DFT results

- zircon-type LuVO4(100) surface, 3.5 Å thick film: GGA-PBEsol surface energy 0.70 J/m2
- Ba3Pd2Ga2 (Immm), (100) surface, 10.9 Å film: r²SCAN surface energy 0.61 J/m2
- ScGeTaO6 (P42nm), (100) surface, 9.3 Å film: SevenNet-0 (machine-learned potential) surface energy 0.89 J/m2
- RuCo2CuAl4(100) surface (I4/mmm), 3.9 Å thick film: PET-OMat-S (machine-learned potential) surface energy 1.93 J/m2